Simulation summary

adsorbate-free Ni(111) surface, ordered monolayer of the alcohol C4H10O (R-OH → RO* + ½ H2, R = butyl), areal density 5.5 nm⁻², 2-molecule supercell; optB88-vdW on rev-vdW-DF2 geometries (remark: this kind of calculation missed its lab check; such changes were mostly too negative; noisy by about 0.05 eV); work function change upon coating: -2.19 eV
bare tetragonal SrTiO3(001), SrO-ended, ordered monolayer of the alcohol C8H18O (R-OH → RO* + H*, R = octyl, H* on a surface anion), areal density 3.3 nm⁻², 1-molecule supercell; rev-vdW-DF2 (remark: this kind of calculation missed its lab check; such changes were mostly too negative); coating-induced vacuum level shift without band bending: 1.33 eV
bare θ-TaN(0001), ending in Ta, ordered monolayer of the carboxylic acid C9H18O2 (R-COOH → RCOO* + ½ H2, R = octyl), areal density 5.38 nm⁻², 2-molecule supercell; optB88-vdW on rev-vdW-DF2 geometries (remark: this kind of calculation missed its lab check; such changes were mostly too negative; noisy by about 0.05 eV; a carboxylate has bent over, and binds through its carbon too); work function change upon coating: -1.64 eV
bare wurtzite ZnO(10-10), ordered monolayer of the amine C6H7N (R-NH2 → RNH2*, R = phenyl), 2.39 molecules per nm², 2 per cell; BEEF-vdW on rev-vdW-DF2 geometries (remark: this kind of calculation missed its lab check; such changes were mostly too negative); coating-induced vacuum level shift without band bending: -1.52 eV
bare rutile SnO₂(110), ordered monolayer of the thiol C12H23F3S (R-SH → RS* + H*, R = 12,12,12-trifluorododecyl, H* on a surface anion), areal density 2.33 nm⁻², 1-molecule supercell; rev-vdW-DF2 (remark: this kind of calculation missed its lab check; sensitive to the slab's thickness; such changes were mostly too negative); coating-induced vacuum level shift without band bending: -0.91 eV
clean α-Al₂O₃(1-102) surface, ordered monolayer of the sulfonic acid C12H26O3S (R-SO3H → RSO3* + H*, R = dodecyl, H* on a surface anion), areal density 2.74 nm⁻², 2-molecule supercell; optB88-vdW on rev-vdW-DF2 geometries (remark: this kind of calculation missed its lab check; such changes were mostly too negative); coating-induced vacuum level shift without band bending: -0.73 eV
bare rutile TiO₂(110), ordered monolayer of the phosphonic acid C11H25O3P (R-PO(OH)2 → RPO3H* + H*, R = undecyl, H* on a surface anion), areal density 5.23 nm⁻², 2-molecule supercell; rev-vdW-DF2 (remark: this kind of calculation missed its lab check; sensitive to the slab's thickness; such changes were mostly too negative; not every molecule is bonded to the surface; protons moved, so the layer isn't quite the equation's product); coating-induced vacuum level shift without band bending: -1.55 eV
clean AlN(10-10), ordered monolayer of the thiol C11H24S (R-SH → RS* + H*, R = undecyl, H* on a surface anion), areal density 3.24 nm⁻², 1-molecule supercell; BEEF-vdW on rev-vdW-DF2 geometries (remark: this kind of calculation missed its lab check; such changes were mostly too negative); coating-induced vacuum level shift without band bending: -0.76 eV
bare Ga₂O₃(010) in its β phase, ordered monolayer of the amine C12H27N (R-NH2 → RNH2*, R = dodecyl), areal density 2.91 nm⁻², 2-molecule supercell; r2SCAN+rVV10 on rev-vdW-DF2 geometries (remark: this kind of calculation missed its lab check; such changes were mostly too negative; includes a rearrangement of the surface); coating-induced vacuum level shift without band bending: -1.86 eV
adsorbate-free Cu(110) surface, ordered monolayer of the phosphonic acid C10H6F17O3P (R-PO(OH)2 → RPO3H* + ½ H2, R = 1H,1H,2H,2H-perfluorodecyl), areal density 3.72 nm⁻², 2-molecule supercell; BEEF-vdW on rev-vdW-DF2 geometries (remark: this kind of calculation missed its lab check; such changes were mostly too negative; a thicker slab binds a little more weakly); work function change upon coating: 1.13 eV
bare Ir(111), ordered monolayer of the thiol C11H22S (R-SH → RS* + ½ H2, R = undec-10-enyl), 3.93 molecules per nm², 1 per cell; BEEF-vdW on rev-vdW-DF2 geometries (remark: this kind of calculation missed its lab check; such changes were mostly too negative); work function change upon coating: -1.55 eV
bare Al(111), ordered monolayer of the thiol C12H23F3S (R-SH → RS* + ½ H2, R = 12,12,12-trifluorododecyl), 4.84 molecules per nm², 1 per cell; r2SCAN+rVV10 on rev-vdW-DF2 geometries (remark: this kind of calculation missed its lab check; such changes were mostly too negative; a thicker slab binds a little more weakly); work function change upon coating: 0.52 eV
bare rutile GeO₂(110), ordered monolayer of the thiol C4H10S (R-SH → RS* + H*, R = butyl, H* on a surface anion), areal density 3.74 nm⁻², 2-molecule supercell; rev-vdW-DF2 (remark: this kind of calculation missed its lab check; sensitive to the slab's thickness; such changes were mostly too negative); coating-induced vacuum level shift without band bending: -1.89 eV
diamond(111), with one H on each top C atom, ordered monolayer of the alkene C10H20 (C-H* + R-CH=CH2 → C-CH2CH2R*, R = octyl), 5.21 molecules per nm², 2 per cell; rev-vdW-DF2 (remark: this kind of calculation missed its lab check; such changes were mostly too negative); coating-induced vacuum level shift without band bending: -0.43 eV
clean TiN(100), ordered monolayer of the phosphonic acid C7H9O3P (R-PO(OH)2 → RPO3H* + ½ H2, R = benzyl), areal density 3.2 nm⁻², 2-molecule supercell; BEEF-vdW on rev-vdW-DF2 geometries (remark: this kind of calculation missed its lab check; such changes were mostly too negative); work function change upon coating: 0.57 eV
clean RuAl(110), ordered monolayer of the phosphonic acid C8H19O3P (R-PO(OH)2 → RPO3H* + ½ H2, R = octyl), areal density 3.19 nm⁻², 2-molecule supercell; optB88-vdW on rev-vdW-DF2 geometries (remark: this kind of calculation missed its lab check; r2SCAN+rVV10's magnetism here may be an artefact; such changes were mostly too negative; noisy by about 0.05 eV); work function change upon coating: -1.36 eV
adsorbate-free Pt(111) surface, ordered monolayer of the alcohol C8H18O (R-OH → RO* + ½ H2, R = octyl), areal density 5 nm⁻², 1-molecule supercell; rev-vdW-DF2 (remark: this kind of calculation missed its lab check; such changes were mostly too negative); work function change upon coating: -1.31 eV
α-quartz SiO2(10-10) with 7.6 vicinal silanols per nm², ordered monolayer of the aminosilane C16H37NSi (O-H* + R-SiMe2(NMe2) → O-SiMe2R* + HNMe2, R = dodecyl), 2.55 molecules per nm², 2 per cell; rev-vdW-DF2 (remark: this kind of calculation missed its lab check; such changes were mostly too negative); coating-induced vacuum level shift without band bending: -1.13 eV
Si(111), with one OH on each top Si atom, ordered monolayer of the aminosilane C16H37NSi (O-H* + R-SiMe2(NMe2) → O-SiMe2R* + HNMe2, R = dodecyl), 2.61 molecules per nm², 1 per cell; rev-vdW-DF2 (remark: this kind of calculation missed its lab check; such changes were mostly too negative); coating-induced vacuum level shift without band bending: -0.19 eV
bare Au(111), ordered monolayer of the sulfonic acid C12H26O3S (R-SO3H → RSO3* + ½ H2, R = dodecyl), 3.43 molecules per nm², 1 per cell; BEEF-vdW on rev-vdW-DF2 geometries (remark: this kind of calculation missed its lab check; such changes were mostly too negative; without the herringbone reconstruction); work function change upon coating: 0.90 eV
clean GaN(10-10), ordered monolayer of the amine C10H6F17N (R-NH2 → RNH2*, R = 1H,1H,2H,2H-perfluorodecyl), areal density 3.04 nm⁻², 1-molecule supercell; optB88-vdW on rev-vdW-DF2 geometries (remark: this kind of calculation missed its lab check; such changes were mostly too negative; protons moved, so the layer isn't quite the equation's product); coating-induced vacuum level shift without band bending: 0.14 eV
adsorbate-free Pd(111) surface, ordered monolayer of the phosphonic acid C10H6F17O3P (R-PO(OH)2 → RPO3H* + ½ H2, R = 1H,1H,2H,2H-perfluorodecyl), areal density 3.05 nm⁻², 1-molecule supercell; BEEF-vdW on rev-vdW-DF2 geometries (remark: this kind of calculation missed its lab check; r2SCAN+rVV10's magnetism here may be an artefact; such changes were mostly too negative); work function change upon coating: 0.67 eV
bare Co(0001), ordered monolayer of the phosphonic acid C7H9O3P (R-PO(OH)2 → RPO3H* + ½ H2, R = benzyl), 4.76 molecules per nm², 2 per cell; optB88-vdW on rev-vdW-DF2 geometries (remark: this kind of calculation missed its lab check; such changes were mostly too negative; noisy by about 0.05 eV); work function change upon coating: -1.47 eV
bare Nb(110), ordered monolayer of the amine C8H19N (R-NH2 → RNH2*, R = octyl), 5.21 molecules per nm², 2 per cell; rev-vdW-DF2 (remark: this kind of calculation missed its lab check; such changes were mostly too negative); work function change upon coating: -2.80 eV